Relaxed structures from a DFT study of interstitial C near the interface of nitrided SiO2 on the polar faces of 4H-SiC

They can include metastable forms and reference structures, such as a clean host or a free molecule. Learned potentials proposed many of the starting structures, and made any amorphous part.

A periodic cell (C167H6N26O124Si244, charge +2), relaxed in HSE06:
567
Lattice="10.6704 11.089 0 -11.524 11.089 0 -0.4669 -0.38 26.8402" pbc="T T T"
C -3.569 11.64 0.628
C 7.57 11.781 0.558
N -4.17 14.452 0.629
C 3.289 7.294 0.69
C 0.208 7.931 0.689
C -9.484 13.142 0.719
C 1.624 13.146 0.719
C -5.17 17.618 0.724
C 2.865 18.371 0.706
C -0.194 19.072 0.694
C -0.962 2.93 0.812
C -4.75 6.489 0.776
C -1.32 14.032 0.784
C 1.196 5.05 0.869
N -2.715 8.739 0.926
N 8.391 8.781 0.907
N -5.689 9.528 0.911
N 5.416 9.568 0.884
N -0.546 10.949 0.903
N -6.513 12.433 0.943
N 4.592 12.458 0.949
C 0.83 16.146 0.901
N -0.97 22.058 0.92
N -1.847 5.803 1.037
N -8.638 10.238 0.964
N 2.458 10.244 0.956
N 6.68 14.681 1.002
N -7.352 15.373 0.968
N 3.785 15.363 1.002
N -2.225 16.927 1.012
Si -6.067 7.816 1.309
Si 5.018 7.884 1.295
Si 1.989 8.55 1.345
Si -1.046 9.259 1.32
Si -3.993 9.909 1.332
Si 7.117 10.011 1.274
Si -1.77 12.182 1.306
Si 9.307 12.219 1.325
Si -1.461 20.386 1.331
Si 0.763 3.32 1.438
Si 2.892 5.541 1.434
Si -3.047 7.039 1.44
Si -6.963 10.707 1.393
Si 4.146 10.761 1.384
Si -9.941 11.406 1.376
Si 1.164 11.405 1.368
Si -4.858 12.815 1.413
Si 6.268 12.98 1.375
Si -7.774 13.651 1.385
Si 3.355 13.671 1.385
Si -3.449 18.176 1.413
Si 1.583 19.635 1.363
Si -2.315 4.117 1.459
Si -0.17 6.24 1.486
Si 0.407 14.412 1.455
Si -2.568 15.265 1.465
Si 5.431 15.848 1.469
Si -5.864 16.041 1.492
Si 2.553 16.6 1.462
Si -0.525 17.367 1.476
C -6.098 7.754 3.222
C 5.001 7.763 3.199
C 1.997 8.489 3.236
C -0.965 9.227 3.223
C -3.964 9.998 3.228
C 7.137 10.021 3.196
C -1.833 12.214 3.204
C 9.263 12.215 3.226
C -4.801 12.953 3.247
C -1.391 20.326 3.229
C 0.752 3.324 3.301
C -2.258 4.074 3.32
C 2.883 5.555 3.294
C -0.116 6.278 3.332
C -3.114 7.038 3.307
C -6.947 10.721 3.269
C 4.148 10.724 3.263
C -9.938 11.461 3.261
C 1.157 11.46 3.253
C 6.292 12.933 3.261
C -7.804 13.671 3.263
C 3.294 13.67 3.274
C 0.332 14.414 3.306
C -2.696 15.162 3.285
C -5.638 15.883 3.276
C 5.439 15.903 3.328
C 2.472 16.646 3.321
C -0.53 17.379 3.323
C -3.535 18.137 3.275
C 1.576 19.58 3.25
Si 0.304 1.596 3.899
Si 2.45 3.819 3.924
Si -0.546 4.551 3.939
Si -3.533 5.311 3.949
Si 4.569 6.072 3.912
Si 1.587 6.784 3.923
Si -1.405 7.525 3.926
Si -4.396 8.268 3.899
Si 6.708 8.297 3.87
Si -7.378 8.988 3.89
Si 3.71 9.003 3.877
Si 0.727 9.731 3.886
Si -2.25 10.469 3.862
Si 8.844 10.484 3.864
Si -5.244 11.201 3.903
Si 5.856 11.222 3.896
Si -8.236 11.944 3.909
Si 2.867 11.951 3.906
Si -0.115 12.682 3.895
Si -3.097 13.425 3.898
Si 7.987 13.431 3.91
Si -6.106 14.155 3.909
Si 5.01 14.166 3.92
Si 2.045 14.911 3.935
Si -0.948 15.652 3.929
Si -3.946 16.423 3.923
Si 4.17 17.137 3.936
Si 1.183 17.871 3.932
Si -1.821 18.628 3.918
Si 0.304 20.822 3.893
C 0.305 1.6 5.784
C 2.454 3.827 5.798
C -0.543 4.561 5.811
C -3.534 5.314 5.821
C 4.591 6.05 5.783
C 1.594 6.783 5.803
C -1.405 7.53 5.804
C -4.398 8.27 5.792
C 6.701 8.275 5.768
C -7.379 8.996 5.787
C 3.716 8.994 5.775
C 0.732 9.729 5.776
C -2.254 10.474 5.758
C 8.84 10.474 5.762
C -5.242 11.224 5.787
C 5.853 11.218 5.789
C -8.228 11.957 5.793
C 2.867 11.954 5.793
C -0.123 12.688 5.778
C -3.105 13.434 5.776
C 7.99 13.431 5.795
C -6.085 14.177 5.782
C 5.01 14.173 5.801
C 2.027 14.916 5.808
C -0.973 15.653 5.796
C -3.962 16.405 5.79
C 4.161 17.143 5.813
C 1.168 17.873 5.811
C -1.832 18.62 5.795
C 0.306 20.819 5.782
Si 0.739 3.327 6.417
Si -2.259 4.075 6.42
Si 2.878 5.554 6.419
Si -0.124 6.296 6.421
Si -3.112 7.038 6.437
Si -6.098 7.774 6.439
Si 5.002 7.78 6.42
Si 2.013 8.506 6.43
Si -0.973 9.25 6.421
Si -3.961 9.988 6.417
Si 7.134 9.994 6.414
Si -6.952 10.721 6.424
Si 4.146 10.722 6.421
Si -9.939 11.453 6.409
Si 1.161 11.45 6.405
Si -1.826 12.19 6.4
Si 9.267 12.192 6.405
Si -4.81 12.943 6.422
Si 6.285 12.94 6.428
Si -7.794 13.682 6.418
Si 3.308 13.68 6.423
Si 0.316 14.416 6.413
Si -2.685 15.166 6.408
Si -5.664 15.904 6.425
Si 5.432 15.902 6.439
Si 2.457 16.645 6.43
Si -0.548 17.39 6.417
Si -3.539 18.135 6.422
Si 1.587 19.597 6.436
Si -1.401 20.343 6.42
C -1.403 1.098 8.277
C 0.742 3.332 8.292
C -2.265 4.083 8.286
C -5.245 4.815 8.319
C 2.885 5.558 8.29
C -0.129 6.304 8.29
C -3.111 7.039 8.321
C -6.101 7.772 8.32
C 4.996 7.771 8.304
C -9.087 8.507 8.326
C 2.009 8.507 8.321
C -0.975 9.256 8.307
C -3.966 9.991 8.303
C 7.13 9.989 8.301
C -6.952 10.723 8.312
C 4.142 10.721 8.31
C -9.934 11.449 8.281
C 1.16 11.449 8.278
C -1.832 12.189 8.27
C -4.813 12.949 8.302
C 6.283 12.945 8.311
C -7.784 13.689 8.288
C 3.31 13.687 8.294
C 0.312 14.422 8.286
C -2.694 15.175 8.271
C -5.671 15.906 8.303
C 2.456 16.646 8.3
C -0.557 17.393 8.285
C -3.54 18.128 8.306
C -1.401 20.345 8.306
Si -1 2.832 8.871
Si -3.961 3.587 8.945
Si 1.168 5.092 8.893
Si -1.824 5.799 8.942
Si -2.681 8.767 8.946
Si 5.423 9.49 8.948
Si -11.636 10.98 8.94
Si -0.54 10.979 8.937
Si -3.534 11.714 8.936
Si 7.564 11.713 8.939
Si 4.574 12.45 8.944
Si -6.522 12.451 8.941
Si -9.484 13.163 8.89
Si 1.612 13.162 8.889
Si -1.427 13.923 8.864
Si -4.389 14.678 8.935
Si 0.741 16.181 8.892
Si -2.252 16.891 8.932
Si -5.248 17.632 8.944
Si -3.108 19.858 8.941
Si -4.821 6.54 8.955
Si -7.805 7.274 8.966
Si 3.291 7.276 8.959
Si 0.295 8.017 8.957
Si -5.673 9.49 8.954
Si -8.663 10.231 8.961
Si 2.433 10.231 8.958
Si -7.376 15.413 8.95
Si 3.722 15.41 8.957
Si -0.131 19.107 8.956
C -1.008 2.832 10.714
C 1.17 5.107 10.749
C -9.473 13.155 10.746
C 1.62 13.153 10.744
C -1.438 13.923 10.707
C 0.74 16.196 10.747
C -3.956 3.594 10.833
C -1.821 5.798 10.837
C -4.82 6.541 10.844
C -2.682 8.778 10.833
C -5.681 9.481 10.848
C 5.415 9.48 10.842
C -11.629 10.991 10.839
C -0.535 10.99 10.835
C -3.535 11.721 10.827
C 7.564 11.72 10.831
C -6.528 12.454 10.83
C 4.567 12.452 10.833
C -4.384 14.686 10.823
C -2.25 16.889 10.827
C -5.247 17.633 10.835
C -3.107 19.867 10.829
C -7.816 7.267 10.865
C 3.281 7.269 10.861
C 0.28 8.015 10.86
C -8.67 10.228 10.865
C 2.423 10.227 10.863
C -7.374 15.417 10.853
C 3.722 15.415 10.859
C -0.146 19.105 10.858
Si 0.735 3.333 11.144
Si 0.307 14.422 11.14
Si -1.386 1.142 11.439
Si -2.228 4.061 11.441
Si -3.104 7.046 11.44
Si -1.813 12.232 11.432
Si -4.823 12.962 11.439
Si 6.274 12.959 11.443
Si -2.656 15.153 11.433
Si -3.532 18.136 11.433
Si -5.23 4.818 11.485
Si 2.846 5.54 11.494
Si -0.118 6.275 11.495
Si -6.11 7.748 11.498
Si 4.986 7.751 11.495
Si -9.111 8.494 11.488
Si 1.984 8.495 11.489
Si -0.979 9.279 11.476
Si -3.976 9.999 11.457
Si 7.12 9.998 11.454
Si -6.954 10.725 11.464
Si 4.14 10.723 11.461
Si -9.931 11.483 11.505
Si 1.162 11.482 11.502
Si -7.816 13.689 11.463
Si 3.278 13.687 11.463
Si -5.657 15.911 11.478
Si 2.418 16.627 11.494
Si -0.545 17.364 11.488
Si -1.404 20.37 11.477
C 0.735 3.33 12.865
C 0.306 14.419 12.861
C -1.37 1.172 13.333
C -3.098 7.06 13.3
C -3.987 10.011 13.34
C 7.106 10.01 13.337
C 4.133 10.711 13.347
C -1.797 12.262 13.325
C -4.84 12.977 13.305
C 6.255 12.973 13.309
C -2.62 15.142 13.344
C -3.524 18.15 13.294
C -2.193 4.049 13.354
C -5.192 4.829 13.397
C 2.823 5.504 13.429
C -0.128 6.254 13.447
C -6.13 7.72 13.416
C 4.966 7.723 13.414
C -9.131 8.487 13.369
C 1.963 8.487 13.372
C -0.989 9.314 13.381
C -6.957 10.714 13.351
C -7.834 13.705 13.367
C 3.258 13.701 13.367
C -5.617 15.924 13.388
C 2.395 16.591 13.426
C -0.555 17.342 13.437
C -1.413 20.406 13.383
C -9.93 11.509 13.487
C 1.159 11.506 13.483
Si 0.359 1.842 13.889
Si -2.693 2.359 13.922
Si 2.21 3.737 13.882
Si -0.372 4.383 13.896
Si -3.432 5.331 13.922
Si -7.414 8.984 13.926
Si 3.678 8.985 13.931
Si -2.294 10.558 13.94
Si 8.797 10.558 13.944
Si -5.266 11.255 13.946
Si 5.822 11.251 13.944
Si -0.071 12.931 13.885
Si -3.115 13.452 13.911
Si 1.781 14.825 13.88
Si -0.801 15.473 13.888
Si -3.857 16.423 13.916
Si -1.845 18.674 13.95
Si -1.422 7.587 13.961
Si -4.399 8.264 13.969
Si 6.698 8.265 13.965
Si -8.187 11.981 14.001
Si 2.901 11.977 13.996
Si -6.101 14.222 13.989
Si 4.991 14.214 13.995
Si -6.548 5.959 14.057
Si 4.551 5.963 14.054
Si 1.567 6.738 14.089
Si -10.379 9.747 14.066
Si 0.709 9.747 14.068
Si 1.139 17.825 14.082
C 0.736 3.298 15.178
C 0.302 14.391 15.174
H -4.387 8.262 15.448
H 6.715 8.258 15.444
O -3.134 5.455 15.531
O -7.615 8.948 15.545
O -3.125 13.294 15.548
O -3.561 16.545 15.527
O -2.718 2.195 15.559
O 3.471 8.953 15.552
O -2.537 10.75 15.574
O 8.532 10.748 15.574
O -7.875 12.065 15.621
O 3.195 12.055 15.618
O 4.551 5.679 15.693
N -1.601 7.789 15.673
N -5.212 11.515 15.689
N 5.857 11.505 15.684
O 4.109 16.755 15.694
N -2.013 18.871 15.659
N 0.713 9.442 15.814
N -6.147 14.204 15.751
N 4.931 14.189 15.756
N 0.31 20.527 15.81
N 1.633 6.816 15.867
N 1.202 17.896 15.859
Si -3.587 11.862 16.18
Si 7.477 11.853 16.186
H 0.719 3.27 16.265
Si -8.966 8.449 16.289
Si 2.113 8.464 16.291
Si -6.463 12.566 16.285
Si 4.605 12.551 16.29
H 0.284 14.363 16.262
Si -2.1 6.319 16.424
Si -2.54 17.422 16.423
O -0.724 5.451 16.679
Si -0.637 8.792 16.711
Si -6.514 15.593 16.736
Si 4.565 15.578 16.738
O -1.17 16.552 16.711
Si -1.047 19.875 16.687
Si 0.609 6.272 17.175
Si 0.181 17.364 17.174
O -4.995 5.178 17.712
O 0.017 7.691 17.721
O -5.415 16.286 17.724
O -3.325 17.891 17.725
O -0.387 18.796 17.719
O -2.858 6.739 17.755
O -8.49 8.449 17.812
O 2.544 8.5 17.824
O -3.559 11.994 17.76
O 7.456 11.977 17.764
O -7.607 15.021 17.836
O 3.472 15.011 17.839
O -1.775 20.788 17.806
O -1.329 9.695 17.869
O -6.625 12.615 17.9
O 4.418 12.591 17.903
Si -4.224 6.35 18.506
Si -4.668 17.482 18.51
O 1.147 5.674 18.608
O -5.113 7.701 18.637
O 0.738 16.768 18.599
O 5.927 7.708 18.686
Si -7.541 13.674 18.745
O 0.307 0.625 18.82
Si 3.519 13.663 18.752
O -0.236 11.768 18.902
O -9.016 13.071 18.982
O 2.029 13.082 18.989
O -5.13 10.401 19.218
Si 9.998 10.473 19.194
Si -3.931 11.497 19.236
O 6.018 10.355 19.33
Si -1.151 10.474 19.271
Si 7.179 11.49 19.267
Si -8.579 8.861 19.354
Si 2.418 8.892 19.368
O -8.971 10.425 19.404
O 1.983 10.445 19.447
Si -9.79 11.807 19.581
Si 1.216 11.859 19.622
Si -5.519 8.879 19.667
Si 5.497 8.863 19.737
O -2.617 10.788 19.82
O 8.572 10.878 19.763
O -3.686 5.832 19.933
O -4.082 16.997 19.931
Si 0.662 6.389 20.02
O -7.095 8.757 19.987
O 3.907 8.821 19.98
Si 0.281 17.499 20.01
O -0.972 6.214 20.124
O 1.391 7.857 20.092
O -4.12 12.836 20.122
O 6.957 12.831 20.137
O -1.356 17.352 20.123
O 1.042 18.947 20.084
O -6.913 13.867 20.215
O 4.149 13.859 20.22
O -0.845 20.878 20.536
Si -2.319 5.534 20.745
O -0.474 9.858 20.652
Si -2.71 16.664 20.712
O -2.622 15.032 20.754
O -2.212 3.907 20.871
O -4.674 8.587 21.013
O 6.156 8.465 21.153
O -10.116 11.903 21.181
O 0.899 12.007 21.223
Si -3.226 2.727 21.333
Si -3.624 13.871 21.268
O 1.179 5.673 21.39
O 0.806 16.785 21.376
Si -6.401 13.716 21.727
Si 4.655 13.715 21.739
Si -10.953 10.648 21.809
Si 0.113 10.742 21.897
O -4.998 14.517 21.853
O 6.069 14.491 21.883
O 7.563 10.432 22.137
O -2.548 6.159 22.212
O -6.052 12.197 22.199
O 4.97 12.188 22.202
O -2.933 17.201 22.216
O -3.596 10.574 22.449
O -2.517 1.856 22.507
Si -4.5 9.242 22.456
Si 6.58 9.215 22.498
O -2.865 13.089 22.476
O -0.626 0.086 22.73
O -7.536 14.219 22.744
O 3.513 14.252 22.738
O -9.992 9.823 22.826
O 1.175 9.96 22.843
O -1.075 11.219 22.886
Si 1.28 5.782 22.988
O -5.948 9.697 23.014
Si 8.493 11.436 22.977
Si 0.923 16.952 22.968
Si -2.601 11.636 23.11
O 5.314 9.825 23.289
O -3.802 8.19 23.419
O 7.344 8.163 23.421
Si -6.375 11.192 23.411
O 2.039 18.021 23.438
O 1.835 4.378 23.54
Si -3.38 6.642 23.48
O 2.33 6.919 23.453
Si -3.767 17.709 23.474
Si 4.836 11.336 23.567
O 1.376 15.529 23.564
O -4.705 5.738 23.693
O -0.101 6.111 23.749
O -7.942 11.263 23.662
O -5.099 16.806 23.689
O -0.447 17.43 23.685
O 3.274 11.302 23.907
Si 3.183 3.665 24.021
Si 2.736 14.805 24.024
Si -9.156 10.318 24.12
Si 1.997 10.376 24.175
O 8.161 11.102 24.548
O 4.57 7.328 24.684
O -2.946 11.693 24.731
O 4.215 4.677 24.768
Si 5.285 5.883 24.803
O -2.458 6.592 24.791
O -6.473 7.353 24.807
Si -8.073 7.546 24.815
Si 2.969 7.536 24.786
O -5.592 11.566 24.812
O 5.691 11.962 24.816
O 3.758 15.809 24.774
O -2.836 17.626 24.784
Si -5.793 5.877 24.863
O -8.539 9.072 24.923
O 2.515 9.058 24.934
Si -1.295 17.323 25.047
Si -0.989 6.058 25.096
O -10.026 11.225 25.13
O 1.053 11.259 25.146
O -8.858 13.623 25.064
O 2.205 13.672 25.058
O -0.037 2.198 25.229
O -0.479 13.337 25.199
O -2.822 2.355 25.371
O -1.158 4.483 25.482
Si 7.166 11.95 25.516
O -1.235 15.748 25.475
O -3.34 14.375 25.593
Si 1.432 1.659 25.674
Si -4.261 11.816 25.669
Si 1.006 12.781 25.679
Si -1.367 2.918 25.833
Si -1.614 14.254 25.879
O 2.545 6.715 26.134
O -0.298 7.133 26.14
O 2.095 17.821 26.143
O -0.694 18.397 26.119
O -4.968 5.821 26.245
C -4.214 13.681 26.237
O -5.419 16.948 26.203
H 0.763 4.68 26.62
H 0.448 15.799 26.657
